Simulation summary

We ran r2SCAN on BaSnO₂S [P4/mmm] (at 2.5 GPa) and found that its volume is 17.4 Å³ per atom. We ran HSE06@PBE on Si₃CO₈ [Cmmm] and found that its calculated smallest direct gap is 4.138 eV.